First-principles data

Within TASK on r2SCAN geometries, GaN (P63mc) with Ge on 1.39% of the N sites (6.1×10²⁰ cm⁻³) (periodic array of neutral dopants, at the undoped r2SCAN lattice, no spin-orbit coupling) (remark: not checked against measurements) is found to have a calculated mean energy of the minority-spin Ge p level in the gap (above the valence band edge) of 1.13 eV, a calculated bottom of the minority-spin Ge p level in the gap (above the valence band edge) of 0.90 eV, a calculated top of the minority-spin Ge p level in the gap (above the valence band edge) of 1.30 eV, a filling of the minority-spin Ge p level in the gap of 67 % and a share on Ge of the minority-spin Ge p level in the gap of 30 %.